DFT results

ωB97X-D3(BJ) run on gaseous VCl3(NiPr2)⁺, singlet, cation of: trichloro(diisopropylamido)vanadium (remark: the ion is at best metastable) finished: shortest V-Cl distance (center to ligand) = 2.064 Å, longest V-Cl distance (center to ligand) = 2.100 Å, V-N distance = 1.712 Å, smallest Cl-V-Cl angle = 109 degrees, largest Cl-V-Cl angle = 111 degrees, smallest Cl-V-N angle = 108 degrees